First-principles data

elementary step CH2C(C)O* + * → CH2* + CCO* on Ru(10-11) | harmonic transition-state theory on optB88-vdW//rev-vdW-DF2 (remark: the same calculation in rev-vdW-DF2 missed its lab check on barriers) | log10 of the forward rate constant in s⁻¹ (200 °C) 7.6 | log10 of the forward rate constant in s⁻¹ (300 °C) 8.8 | log10 of the forward rate constant in s⁻¹ (400 °C) 9.6 | log10 of the backward rate constant in s⁻¹ (300 °C, per site at unit coverages) 4.0